First-principles data

AgPb4O4Cl (P4/n) was studied in r2SCAN and r2SCAN+rVV10, where its electronic permittivity equals 5.33, its ionic permittivity equals 7.12, its refractive index equals 2.31, its birefringence equals 0.019, its reflectance below the gap equals 0.156 and its electronic polarisability equals 29.3 Å³ per formula unit.